DFT results

With PET-MAD-S 1.6 (machine-learned potential), we obtain for SnSb₂As (space group Pmm2) a maximum zone-centre phonon frequency ω_max of the modelled cell of 175.5 cm-1.